| Crystal | Symmetry | Functional | Remark | E_f [eV atom⁻¹] |
|---|---|---|---|---|
| LaPt2Ge2 | I4/mmm | AM05 | doubtful: it includes the strain energy of another functional's geometry | -0.9 |
| RbAlBiH | P3m1 | SG4 | - | -0.2 |
| Ta2MoS4Se2 | P-6m2 | LDA | doubtful: it includes the strain energy of another functional's geometry | -1.1 |
| HfTiC | P4/nmm | LAK | doubtful: it includes the strain energy of another functional's geometry | -0.3 |
| TiMnSe4 | P2/m | r2SCAN+rVV10 | - | -1.0 |
| LiCa4TaNb2O12 | I4/mmm | r²SCAN | - | -3.0 |
| Au3BiTe4 | I4/mmm | PET-MAD-S 1.6 (machine-learned potential) | - | 0.0 |
| Pt2Ni3Ge4 | P3m1 | HSE06 | - | -0.4 |
| Sn3STe2 | Cm | r²SCAN | - | -0.3 |
| Au2AgSn4 | R-3m | OFR2 | - | -0.1 |
| TiHf2TaSi4 | Pmmm | r2SCAN+rVV10 | doubtful: it includes the strain energy of another functional's geometry | -0.4 |
| Ti6Tl2O | Fm-3m | r²SCAN | - | -0.7 |